[r²SCAN] antipolar orthorhombic (Pbca) ZrO2 doped with 6.25 cat.% Ga, charge-compensated by oxygen vacancies on 1.56% of the O sites, clamped to the polar phase's (111) plane at -3% biaxial strain, in its own lowest orientation, one quasi-random Zr30Ga2O63 cell (remark: not checked against measurements): shortest cell edge in the pseudocubic setting = 4.981 Å, middle pseudocubic lattice parameter = 5.058 Å, longest pseudocubic lattice constant = 5.208 Å